DFT results

formula	space group	functional	remark	conduction-band effective mass [m_e]
CsKLuInCl6	No. 146	r2SCAN	-	0.96
CaPdO3	Cmcm	TASK	-	1.15
Cd2Si2P3Sb	C2	r2SCAN	-	0.23
PRhF6	No. 148	N12	-	5.33
B7N4P3	No. 119	PBEsol	-	0.32
CsKH2I4	I422	PBEsol	doubtful	0.31
MgLu2HfO6	No. 146	PBEsol	-	0.42
BaSrCdMoO6	No. 216	r2SCAN	-	2.00
CuAuZnGeS4	No. 82	HISS	-	0.20
Li3CuCl4	No. 160	vdW-DF2	-	0.50
ordered Mg0.5Zn0.5SiAs2	No. 82	LDA	-	0.10
CaAl2P2	No. 166	HSE06	-	0.34
Cs3WO3F3	No. 146	mBEEF	-	3.63
CdHfN2	No. 156	SCAN+rVV10	-	0.23
ordered Mg0.75Cd0.25O	No. 65	r2SCAN	-	0.31
NaPS2	No. 15	r2SCAN	doubtful	0.55
CaGa2Bi2O7	No. 155	r2SCAN	-	0.90
KHg2InSe4	I222	AM05	-	0.28
LaLuO3	No. 187	PBEsol	-	0.50
CsSrInI6	P312	PBEsol+D3(BJ)	-	0.73
Rb2InBiBr6	R3	PBEsol	-	0.34
Ca4NSbTe	No. 63	PBEsol	-	0.28
BaAl2S2Se2	No. 66	HSE12s	doubtful	0.68
TaIrSi	No. 216	r2SCAN	-	0.26